Calculated properties

At the PBE level, a freestanding sheet of MoS2 (uniaxial ε = +1% along the shortest lattice translation) shows a mean distance to the nearest neighbour of 2.409 Å, a height between the outermost atoms of 3.118 Å, a shortest distance from S to its first shell of neighbours of 2.409 Å, a longest distance from S to its first shell of neighbours of 2.418 Å and a transverse strain in the plane of -0.247 %.
According to PBE, monoclinic CuGaW2O8 in P2, no. 3 (under biaxial strain of +1.5% in the (010) plane, other dimensions fixed) has a mean distance to the nearest neighbour of 1.913 Å, a shortest distance from Ga to its first shell of neighbours of 2.011 Å and a longest distance from Ga to its first shell of neighbours of 2.096 Å.
According to PBE, Ta10Ge3Si3 in Fmm2 (+3% uniaxial strain along [001], other dimensions held) has a mean distance to the nearest neighbour of 2.658 Å, a shortest distance from Ta to its first shell of neighbours of 2.581 Å and a longest distance from Ta to its first shell of neighbours of 3.553 Å.
According to PBE, a freestanding sheet of HfMoS4 (lattice fixed to that of WMoS4) has a mean distance to the nearest neighbour of 2.427 Å, a height between the outermost atoms of 3.336 Å and a mean distance from the Hf site to its 6 nearest neighbours of 2.495 Å.
At the LDA level, monoclinic ScGa2AlO6 in Cm, no. 8 (under biaxial strain of +4.5% in the (001) plane, other dimensions fixed) shows a mean distance to the nearest neighbour of 1.888 Å, a shortest distance from Al to its first shell of neighbours of 1.933 Å and a longest distance from Al to its first shell of neighbours of 2.110 Å.
At the PBEsol level, cubic MnAl in Pm-3m, no. 221 (under +1.5% shear between [110] and [001]) shows a mean distance to the nearest neighbour of 2.507 Å, a shortest distance from Mn to its first shell of neighbours of 2.507 Å and a longest distance from Mn to its first shell of neighbours of 2.542 Å.
According to PBE, rhombohedral Li2MgSnGe2 in R3m, no. 160 (under biaxial strain of +1.6% in the (0001) plane, other dimensions fixed) has a mean distance to the nearest neighbour of 2.704 Å, a shortest distance from Sn to its first shell of neighbours of 2.691 Å and a longest distance from Sn to its first shell of neighbours of 3.342 Å.
According to PBEsol, ZrHfSi2 in Pmmm (on the lattice of ZrTaSi2) has a mean distance to the nearest neighbour of 2.652 Å and a mean distance from the Hf site to its 12 nearest neighbours of 2.882 Å.
At the PBE level, HfTi3O8 in C2/m (+3.6% biaxial strain in the (001) plane, other dimensions held) shows a mean distance to the nearest neighbour of 2.023 Å, a shortest distance from Ti to its first shell of neighbours of 1.999 Å and a longest distance from Ti to its first shell of neighbours of 2.106 Å.
At the PBEsol level, cubic Al2Ni in Fm-3m, no. 225 (lattice fixed to that of Al2Cu) shows a mean distance to the nearest neighbour of 2.485 Å and a mean distance from the Ni site to its 8 nearest neighbours of 2.485 Å.
According to PBE, orthorhombic Zr2CrSi6 in C222, no. 21 (under biaxial strain of -3.6% in the (100) plane, other dimensions fixed) has a mean distance to the nearest neighbour of 2.482 Å, a shortest distance from Zr to its first shell of neighbours of 2.571 Å and a longest distance from Zr to its first shell of neighbours of 3.220 Å.
According to r2SCAN, orthorhombic SnHfSi2O8 in Imm2, no. 44 (under biaxial strain of +1.6% in the (001) plane, other dimensions fixed) has a mean distance to the nearest neighbour of 1.817 Å, a shortest distance from Hf to its first shell of neighbours of 2.047 Å and a longest distance from Hf to its first shell of neighbours of 2.065 Å.
At the PBEsol level, hcp Li in P63/mmc, no. 194 (under biaxial strain of +3.6% in the (11-20) plane, other dimensions fixed) shows a mean distance to the nearest neighbour of 3.060 Å, a shortest distance from Li to its first shell of neighbours of 3.060 Å and a longest distance from Li to its first shell of neighbours of 3.162 Å.
According to PBEsol, a sheet of AsGaSe2Te (+4.5% biaxial strain in its plane) has a mean distance to the nearest neighbour of 2.632 Å, a height between the outermost atoms of 6.097 Å, a shortest distance from Ga to its first shell of neighbours of 2.613 Å and a longest distance from Ga to its first shell of neighbours of 2.808 Å.
According to r2SCAN, baddeleyite-type TaNO (uniaxial ε_[001] = -3.6%, ε⊥ = 0) has a mean distance to the nearest neighbour of 2.021 Å, a shortest distance from Ta to its first shell of neighbours of 2.014 Å and a longest distance from Ta to its first shell of neighbours of 2.143 Å.
At the PBEsol level, a freestanding sheet of VS2 (biaxially strained in plane by +1.2%) shows a mean distance to the nearest neighbour of 2.339 Å, a height between the outermost atoms of 2.921 Å, a shortest distance from V to its first shell of neighbours of 2.339 Å and a longest distance from V to its first shell of neighbours of 2.339 Å.